DFT results

| Formula | Space group | Method | Result |
|---|---|---|---|
| V2Mo2O11 | P1 | r²SCAN+rVV10 | shear elastic modulus 48 GPa; E-modulus 125 GPa |
| LaCuO2 | P6_3/mmc | r²SCAN+U | formation energy per atom -2.6 eV per atom |
| TaC | P6_3/mmc | r²SCAN+rVV10 | hyperbolic bandwidth 0.00 eV; C* 8; lightness in CIE L*a*b* colour space 80; red–green coordinate a* -4; yellowness (b*) 7; minimum ħω_p over polarizations 3.31 eV |
| ordered InAs0.25P0.75 | P-43m | r²SCAN+rVV10 | bulk modulus K 68 GPa |